Computed values

Mg5CaP4 (11-20) surface in P-3m1, 6.3 Å slab by r²SCAN → computed band gap 1.40 eV
Al4Ni3Pt in I4/mmm by HISS → computed band gap 0.00 eV
In3Au6Sb2 (001) surface in P21/c, 4.9 Å slab by HISS → computed band gap 0.00 eV
GaPdY2 in Fm-3m by PBEsol → computed band gap 0.00 eV
MoTaN (101) surface in P4/nmm, 8.6 Å slab by HSE06 → computed band gap 0.00 eV
SnSeTe in Pnma, (010) surface, 8.1 Å film by HSEsol → computed band gap 0.84 eV
low-temperature orthorhombic NaCN in Pmmn, (001) surface, 9.7 Å film by r²SCAN → computed band gap 4.91 eV
TcSrO3 in C2/m by HSE06 → computed band gap 1.63 eV
AuLaO in P4/nmm by MS-PBEl → computed band gap 0.36 eV
Au4PdSc, slab cut parallel to the (010) plane, roughly 9 angstroms thick, using the ordered phase's crystallographic axes, outermost gold atoms replaced by silver by HSE06 → computed band gap 0.00 eV
Pt2SnSTe3Se2 in Cm by r²SCAN+SOC → computed band gap 0.00 eV
Sn2Au3Sr in C2/m by vdW-DF3-opt1 → computed band gap 0.00 eV
W2C (11-20) surface in P-31m, 10.4 Å slab by HSEsol → computed band gap 0.00 eV [experiment: bulk W2C (hexagonal): band gap = 0 eV (a metal, no gap)]
GaZrSe (100) surface in P4/nmm, 9.1 Å slab by PBEsol → computed band gap 0.00 eV
Zn5Pd4Rh (101) surface in P4/mmm, 8.9 Å slab by PBEsol → computed band gap 0.00 eV
SrGeF6 in R-3m by optB88-vdW → computed band gap 4.97 eV